Within r²SCAN with a full core hole, an O atom (neighbours Ga at 1.92 Å (which has 4 O), Ga at 1.99 Å (4 O), In at 2.10 Å (5 O), Zn at 2.32 Å (4 O); 3.8 Å from the defect) at an O vacancy (charge +2; the missing O was bonded to 2 Ga and 1 Zn; nearest metals Zn at 1.9 Å, Ga at 2.2 Å, Zn at 2.5 Å, Zn at 2.6 Å and Ga at 2.9 Å) in amorphous In-Ga-Zn oxide (In:Ga:Zn = 1:1:2) (1 eV broadening, energy scale calibrated to ZnO's measured peak) (remark: such values missed their lab check; a learned potential made the glass; includes a lasting rearrangement of the glass) is found to have an O K-edge absorption threshold (taken at a cross-section of 0.25 Mb) of 532.33 eV, an O K-edge XAS centroid (528–548 eV) of 538.30 eV, an E_peak (O K-edge XAS, peak 1 of 3) of 534.3 eV, an E_peak (O K-edge XAS, 2nd of 3 peaks) of 537.9 eV and an energy of the 3rd of 3 peaks in the O K-edge XAS spectrum of 543.5 eV.

Within r²SCAN with half a core hole, an O atom (neighbours Zn at 1.98 Å (which has 4 O), Zn at 2.01 Å (4 O), Zn at 2.02 Å (4 O), Zn at 2.14 Å (4 O), Zn at 2.24 Å (4 O); 2.37 Å from the defect) at an O vacancy (charge +2; the missing O was bonded to 4 Zn; nearest metals Zn at 1.7 Å, Zn at 2.4 Å, Zn at 2.7 Å, Zn at 2.9 Å and In at 3.1 Å) in amorphous In-Zn oxide (In:Zn = 1:5) (1 eV broadening, energy scale calibrated to ZnO's measured peak) (remark: such values missed their lab check; a learned potential made the glass; includes a lasting rearrangement of the glass) is found to have an O K-edge absorption threshold (taken at a cross-section of 0.25 Mb) of 532.04 eV, an O K-edge XAS centroid (528–548 eV) of 538.62 eV, an E_peak (O K-edge XAS, peak 1 of 2) of 535.0 eV and an E_peak (O K-edge XAS, 2nd of 2 peaks) of 544.8 eV.

An O atom (neighbours Ga at 1.84 Å (which has 4 O), Ga at 1.84 Å (5 O), Zn at 2.05 Å (4 O)) in amorphous Ga-Zn oxide (Ga:Zn = 2:1) (defect-free, quenched sample 5, 1 eV broadening, energy scale calibrated to ZnO's measured peak) was studied in r²SCAN with half a core hole (remark: such values missed their lab check; a learned potential made the glass), where its O K-edge absorption threshold (taken at a cross-section of 0.25 Mb) equals 532.43 eV, its O K-edge XAS centroid (528–548 eV) equals 539.14 eV, its E_peak (O K-edge XAS, peak 1 of 2) equals 535.5 eV and its E_peak (O K-edge XAS, 2nd of 2 peaks) equals 537.8 eV.

An O atom (neighbours Ga at 1.81 Å (which has 4 O), In at 2.10 Å (5 O), In at 2.16 Å (6 O)) in In-Ga-Zn oxide (amorphous, 5:1:3 metal atomic ratio) (quenched sample no. 5, free of defects, convolved with a 1 eV broadening function, energies calibrated on the observed peak of ZnO) was studied in r²SCAN with a full core hole (remark: such values missed their lab check; a learned potential made the glass), where its O K-edge absorption threshold (taken at a cross-section of 0.25 Mb) equals 531.91 eV, its O K-edge XAS centroid (528–548 eV) equals 538.68 eV, its E_peak (O K-edge XAS, peak 1 of 3) equals 533.7 eV, its E_peak (O K-edge XAS, 2nd of 3 peaks) equals 537.8 eV and its energy of the 3rd of 3 peaks in the O K-edge XAS spectrum equals 545.6 eV.

Within LAK with a full core hole on r²SCAN geometries, an O atom (neighbours Zn at 1.92 Å (which has 4 O), In at 2.04 Å (4 O), In at 2.11 Å (5 O); 3.0 Å from the defect) at an O vacancy (charge 0; the missing O was bonded to 2 In and 1 Ga; nearest metals Ga at 1.6 Å, In at 1.8 Å, In at 2.4 Å, Ga at 3.4 Å and In at 3.6 Å) in low-density a-InGaZnO₄ model with ρ = 4.75 g·cm⁻³ (1 eV line broadening, absolute energy scale set by the measured peak of ZnO) (remark: such values missed their lab check; a learned potential made the glass) is found to have an O K-edge absorption threshold (taken at a cross-section of 0.25 Mb) of 531.08 eV, an O K-edge XAS centroid (528–548 eV) of 538.12 eV, an E_peak (O K-edge XAS, peak 1 of 3) of 533.8 eV, an E_peak (O K-edge XAS, 2nd of 3 peaks) of 538.4 eV and an energy of the 3rd of 3 peaks in the O K-edge XAS spectrum of 545.8 eV.

Within r²SCAN with a full core hole, an O atom (neighbours Ga at 1.80 Å (which has 4 O), In at 2.05 Å (6 O), In at 2.16 Å (6 O); 2.2 Å from the defect) at an O vacancy (charge +2; the missing O was bonded to 1 In and 2 Ga; nearest metals Ga at 2.3 Å, In at 2.5 Å, Ga at 2.6 Å, In at 3.1 Å and In at 3.6 Å) in In-Ga-Zn oxide (amorphous, 2:1:1 metal atomic ratio) (1 eV line broadening, absolute energy scale set by the measured peak of ZnO) (remark: such values missed their lab check; a learned potential made the glass) is found to have an O K-edge absorption threshold (taken at a cross-section of 0.25 Mb) of 532.31 eV, an O K-edge XAS centroid (528–548 eV) of 538.46 eV, an E_peak (O K-edge XAS, peak 1 of 2) of 534.4 eV and an E_peak (O K-edge XAS, 2nd of 2 peaks) of 545.7 eV.

Within r²SCAN with half a core hole, an O atom (of a hydroxyl; neighbours Zn at 1.94 Å (which has 4 O), Zn at 2.08 Å (4 O), Zn at 2.12 Å (4 O); H at 0.967 Å; 0.97 Å from the defect) at interstitial H (charge +1; as a hydroxyl; nearest metals Zn at 2.4 Å, Zn at 2.6 Å, Zn at 2.6 Å, Zn at 2.6 Å and Zn at 2.7 Å) in amorphous Ga-Zn oxide (Ga:Zn = 1:5) (1 eV broadening, energy scale calibrated to ZnO's measured peak) (remark: such values missed their lab check; a learned potential made the glass) is found to have an O K-edge absorption threshold (taken at a cross-section of 0.25 Mb) of 533.76 eV, an O K-edge XAS centroid (528–548 eV) of 540.21 eV, an E_peak (O K-edge XAS, peak 1 of 2) of 538.1 eV and an E_peak (O K-edge XAS, 2nd of 2 peaks) of 545.0 eV.

Within r²SCAN with a full core hole, an O atom (neighbours Ga at 1.81 Å (which has 4 O), Ga at 1.86 Å (4 O), Zn at 1.97 Å (4 O)) in In-Ga-Zn oxide (amorphous, 1:3:2 metal atomic ratio) (quenched sample no. 6, free of defects, convolved with a 1 eV broadening function, energies calibrated on the observed peak of ZnO) (remark: such values missed their lab check; a learned potential made the glass) is found to have an O K-edge absorption threshold (taken at a cross-section of 0.25 Mb) of 532.62 eV, an O K-edge XAS centroid (528–548 eV) of 538.66 eV, an E_peak (O K-edge XAS, peak 1 of 2) of 535.3 eV and an E_peak (O K-edge XAS, 2nd of 2 peaks) of 537.0 eV.

Within LAK with a full core hole on r²SCAN geometries, an O atom (neighbours Zn at 1.98 Å (which has 4 O), In at 2.18 Å (5 O), In at 2.23 Å (6 O), Zn at 2.24 Å (3 O); 3.2 Å from the defect) at an O vacancy (charge 0; the missing O was bonded to 3 Zn; nearest metals Zn at 1.5 Å, Zn at 1.7 Å, Zn at 1.7 Å, Zn at 2.9 Å and Zn at 3.2 Å) in In-Zn-O in the amorphous phase (In:Zn at. ratio 1:2) (1 eV line broadening, absolute energy scale set by the measured peak of ZnO) (remark: such values missed their lab check; a learned potential made the glass) is found to have an O K-edge absorption threshold (taken at a cross-section of 0.25 Mb) of 531.41 eV, an O K-edge XAS centroid (528–548 eV) of 538.10 eV, an E_peak (O K-edge XAS, peak 1 of 2) of 533.0 eV and an E_peak (O K-edge XAS, 2nd of 2 peaks) of 546.1 eV.

An O atom (neighbours Ga at 1.81 Å (which has 4 O), Ga at 1.86 Å (4 O), Ga at 2.11 Å (5 O)) in amorphous In-Ga oxide (In:Ga = 1:5) (defect-free, quenched sample 6, 1 eV broadening, energy scale calibrated to ZnO's measured peak) was studied in r²SCAN with a full core hole (remark: such values missed their lab check; a learned potential made the glass), where its O K-edge absorption threshold (taken at a cross-section of 0.25 Mb) equals 532.59 eV, its O K-edge XAS centroid (528–548 eV) equals 539.09 eV, its E_peak (O K-edge XAS, peak 1 of 3) equals 534.2 eV, its E_peak (O K-edge XAS, 2nd of 3 peaks) equals 539.7 eV and its energy of the 3rd of 3 peaks in the O K-edge XAS spectrum equals 544.8 eV.

An O atom (neighbours Ga at 1.96 Å (which has 4 O), Ga at 2.00 Å (4 O), In at 2.15 Å (5 O), In at 2.23 Å (6 O); 2.98 Å from the defect) at an O vacancy (charge +2; the missing O was bonded to 1 In and 2 Ga; nearest metals In at 2.2 Å, Ga at 2.4 Å, Ga at 2.8 Å, In at 2.9 Å and In at 3.4 Å) in amorphous In-Ga oxide (In:Ga = 1:1) (1 eV broadening, energy scale calibrated to ZnO's measured peak) was studied in r²SCAN with a full core hole (remark: such values missed their lab check; a learned potential made the glass; includes a lasting rearrangement of the glass), where its O K-edge absorption threshold (taken at a cross-section of 0.25 Mb) equals 532.67 eV, its O K-edge XAS centroid (528–548 eV) equals 538.54 eV, its E_peak (O K-edge XAS, peak 1 of 2) equals 534.2 eV and its E_peak (O K-edge XAS, 2nd of 2 peaks) equals 539.8 eV.

An O atom (neighbours Zn at 2.02 Å (which has 4 O), In at 2.10 Å (5 O), In at 2.17 Å (5 O), Zn at 2.39 Å (5 O)) in In-Ga-Zn oxide (amorphous, 3:1:2 metal atomic ratio) (quenched sample no. 5, free of defects, convolved with a 1 eV broadening function, energies calibrated on the observed peak of ZnO) was studied in LAK with a full core hole on r²SCAN geometries (remark: such values missed their lab check; a learned potential made the glass), where its O K-edge absorption threshold (taken at a cross-section of 0.25 Mb) equals 530.88 eV, its O K-edge XAS centroid (528–548 eV) equals 538.21 eV, its E_peak (O K-edge XAS, peak 1 of 3) equals 532.8 eV, its E_peak (O K-edge XAS, 2nd of 3 peaks) equals 535.0 eV and its energy of the 3rd of 3 peaks in the O K-edge XAS spectrum equals 542.9 eV.

An O atom (neighbours Ga at 1.81 Å (which has 4 O), Ga at 1.82 Å (4 O), Ga at 1.92 Å (3 O); 3.01 Å from the defect) at an O vacancy (charge 0; the missing O was bonded to 3 Ga; nearest metals Ga at 1.6 Å, Ga at 1.6 Å, Ga at 2.7 Å, Ga at 3.1 Å and Ga at 3.6 Å) in Ga₂O₃ in the amorphous phase (1 eV line broadening, absolute energy scale set by the measured peak of ZnO) was studied in r²SCAN with half a core hole (remark: such values missed their lab check; a learned potential made the glass), where its O K-edge absorption threshold (taken at a cross-section of 0.25 Mb) equals 533.69 eV, its O K-edge XAS centroid (528–548 eV) equals 539.59 eV, its E_peak (O K-edge XAS, peak 1 of 2) equals 536.7 eV and its E_peak (O K-edge XAS, 2nd of 2 peaks) equals 546.2 eV.

Within r²SCAN with half a core hole, an O atom (of a hydroxyl; neighbours In at 2.21 Å (which has 6 O), In at 2.30 Å (5 O), In at 2.37 Å (6 O); H at 0.970 Å; 0.97 Å from the defect) at interstitial H (charge +1; as a hydroxyl; nearest metals In at 2.6 Å, In at 2.6 Å, In at 2.9 Å, In at 3.4 Å and In at 3.5 Å) in amorphous In-Zn oxide (In:Zn = 2:1) (1 eV broadening, energy scale calibrated to ZnO's measured peak) (remark: such values missed their lab check; a learned potential made the glass) is found to have an O K-edge absorption threshold (taken at a cross-section of 0.25 Mb) of 533.37 eV, an O K-edge XAS centroid (528–548 eV) of 539.76 eV, an E_peak (O K-edge XAS, peak 1 of 4) of 535.8 eV, an E_peak (O K-edge XAS, 2nd of 4 peaks) of 540.2 eV, an energy of the 3rd of 4 peaks in the O K-edge XAS spectrum of 544.2 eV and an O K-edge XANES peak energy (peak 4 of 4) of 547.2 eV.

An O atom (neighbours Ga at 1.82 Å (which has 4 O), In at 2.17 Å (6 O), Ga at 2.23 Å (6 O), In at 2.28 Å (6 O)) in In-Ga-O in the amorphous phase (In:Ga at. ratio 2:1) (quenched configuration 5, free of defects, after an energy-lowering rearrangement, broadening width 1 eV, measured ZnO peak used as the energy calibration standard) was studied in r²SCAN with a full core hole (remark: such values missed their lab check; a learned potential made the glass), where its O K-edge absorption threshold (taken at a cross-section of 0.25 Mb) equals 532.39 eV, its O K-edge XAS centroid (528–548 eV) equals 538.27 eV, its E_peak (O K-edge XAS, peak 1 of 3) equals 535.0 eV, its E_peak (O K-edge XAS, 2nd of 3 peaks) equals 537.4 eV and its energy of the 3rd of 3 peaks in the O K-edge XAS spectrum equals 540.1 eV.

Within r²SCAN with half a core hole, an O atom (of a hydroxyl; neighbours In at 2.28 Å (which has 6 O), In at 2.41 Å (6 O), In at 2.48 Å (6 O); H at 0.965 Å; 0.97 Å from the defect) at interstitial H (charge +1; as a hydroxyl; nearest metals In at 2.7 Å, Zn at 2.7 Å, Zn at 2.8 Å, In at 2.8 Å and In at 2.9 Å) in In-Ga-Zn oxide (amorphous, 4:1:1 metal atomic ratio) (1 eV line broadening, absolute energy scale set by the measured peak of ZnO) (remark: such values missed their lab check; a learned potential made the glass) is found to have an O K-edge absorption threshold (taken at a cross-section of 0.25 Mb) of 532.93 eV, an O K-edge XAS centroid (528–548 eV) of 539.22 eV, an E_peak (O K-edge XAS, peak 1 of 3) of 534.8 eV, an E_peak (O K-edge XAS, 2nd of 3 peaks) of 536.3 eV and an energy of the 3rd of 3 peaks in the O K-edge XAS spectrum of 542.2 eV.